{"compound": "Ru(0001) (clean surface)", "system": "reaction Ru(dmbd)(CO)3 → Ru(dmbd)(CO)3* (between the inhibitors; Ru(dmbd)(CO)3 = tricarbonyl(2,3-dimethylbutadiene)ruthenium) at a full inhibitor layer of pyridine (bound by pyridine → pyridine*; 2.5 per nm²), 10 Pa gas pressure, 1.57 nm² cell", "method": "transition-state theory on optB88-vdW//r2SCAN+rVV10", "remark": "not checked against measurements; from a constrained structure, not a true saddle; the inhibitors move aside, over an unknown barrier; the top may be a constrained point on the way into the layer; with estimated vibrations", "log10 of the rate constant of the reaction from the adsorbed state in s⁻¹ (250 °C)": -2.0}
{"compound": "CrB-type yttrium monosilicide", "space_group": "Cmcm", "system": "monocrystalline with (010) top facet, current flow in the plane of that facet and normal to [001], zero surface specularity", "method": "r2SCAN + a Boltzmann size-effect model", "remark": "not checked against measurements; its bulk resistivity comes from a calculation that missed its lab check", "square-wire resistivity at 295 K (5 nm wide) [μΩ cm]": 223, "square-wire resistivity at 295 K (10 nm wide) [μΩ cm]": 146, "square-wire resistivity at 295 K (20 nm wide) [μΩ cm]": 108}
{"compound": "dissociation of adsorbed CH₃CHC into adsorbed CH₂CHC and H on Rh(211)", "method": "optB88-vdW//rev-vdW-DF2", "remark": "not checked against measurements", "reaction energy (each species adsorbed separately) [eV]": -0.30}
{"compound": "amorphous In-Ga-Zn-O (In:Ga:Zn = 10:1:1)", "system": "O atom (bonded to 3 In; 2.79 Å from the defect) at an O vacancy (charge +2; the missing O was bonded to 4 In; nearest metals In at 2.1 Å, In at 2.4 Å, In at 2.6 Å, In at 2.6 Å and Zn at 3.4 Å)", "method": "r²SCAN", "remark": "such values missed their lab check; a learned potential made the glass", "quadrupole coupling C_Q of ¹⁷O [MHz]": 4.49, "field-gradient asymmetry η": 0.69}
{"compound": "sinoite (disilicon dinitride oxide)", "system": "pair made of an O vacancy and a B atom occupying a Si lattice site, charge 0, spin 1/2, about C1 symmetry, nucleus: O with 2 Si at 1.62 Å, 4.21 Å from the atom with the most spin", "method": "PBEsol on HSE06 geometries", "isotropic ¹⁷O hyperfine coupling a [MHz]": -3.67, "axial ¹⁷O hyperfine coupling b (A∥ = a + 2b) [MHz]": -0.84, "quadrupole coupling eQVzz/h of ¹⁷O [MHz]": -5.05, "net spin on the atom (in its Voronoi cell) [electrons]": 0.006}
{"compound": "non-crystalline Nb₂O₅", "system": "one He atom", "method": "transition-state theory on r2SCAN+rVV10", "remark": "not checked against measurements; a learned potential made the glass; uncertain by an order of magnitude or more; a real film may be far more permeable", "log10 of the permeability in mol/(m s Pa) (dilute gas, 25 °C, median over 5 cells)": -22.6, "log10 of the permeability in mol/(m s Pa) (dilute gas, 200 °C, median over 5 cells)": -19.0, "log10 of the permeability in mol/(m s Pa) (dilute gas, 400 °C, median over 5 cells)": -17.3}
{"compound": "monoclinic hafnium dioxide", "space_group": "P2₁/c", "system": "O vacancy, charge -1, spin 1/2, on the O site with 4 Hf at a mean 2.20 Å, about C1 symmetry, nucleus: O with 4 Hf at 2.12 to 2.24 Å, 3.91 Å from the atom with the most spin", "method": "DD-PBE0 on HSE06 geometries", "isotropic ¹⁷O hyperfine coupling a [MHz]": -4.26, "axial ¹⁷O hyperfine coupling b (A∥ = a + 2b) [MHz]": -4.04, "quadrupole coupling eQVzz/h of ¹⁷O [MHz]": -1.46, "net spin on the atom (in its Voronoi cell) [electrons]": 0.056}
{"compound": "elementary step SiHF₃* + * → SiF₃* + H* on Mo₅Si₃(110) with Si termination", "method": "RPBE//rev-vdW-DF2", "remark": "the saddle is mainly another motion than the bond's breaking; the reactant is unbound in this method, so this means little", "activation barrier from the adsorbed reactant [eV]": 0.29}
{"compound": "α-Al2O3", "space_group": "R-3c", "system": "C on Al's site, charge +3, spin 1, about C1 symmetry", "method": "PBEsol on HSE06 geometries", "net spin on all the Al atoms [electrons]": -0.02, "net spin on all the C atoms [electrons]": 0.00, "net spin on all the O atoms [electrons]": 2.02}
{"compound": "cubic platinum dialuminide", "space_group": "Fm3̄m", "system": "(331) surface plane, outer planes as cut: Al/Al/Pt/Al at depths of 0.0/0.7/1.0/1.4 Å", "method": "optB88-vdW//rev-vdW-DF2", "remark": "not checked against measurements; the surface reconstructs far from this termination", "surface energy (at mid-range chemical potentials) [J/m²]": 1.39}
{"compound": "amorphous In-Ga-O with In:Ga = 1:1", "system": "O atom (bonded to 2 In and 1 Ga; 3.50 Å from the defect) at interstitial H (charge -1; as H on metal; nearest metals In at 1.9 Å, In at 2.0 Å, Ga at 2.6 Å, In at 2.9 Å and Ga at 3.4 Å)", "method": "r²SCAN", "remark": "not checked against measurements; a learned potential made the glass; usually not the lowest form at this charge; includes a lasting rearrangement of the glass; without the cell's charged background, about 0.2 eV higher per unit of positive charge; with the core hole its sign may differ", "initial-state O 1s binding-energy shift (relative to its element's mean in the defect-free film) [eV]": 0.10, "initial-state O 1s binding-energy shift (relative to the same atom without the defect) [eV]": -0.09}
{"compound": "cubic germanium", "space_group": "Fd3̄m", "system": "substitutional Sb solute on the Ge site at a coherent (111) twin boundary, net charge +1 e", "method": "PBEsol on rescaled r2SCAN geometries (VASP)", "remark": "not checked against measurements", "segregation energy (on the site nearest the fault plane, negative if bound) [eV]": -0.053}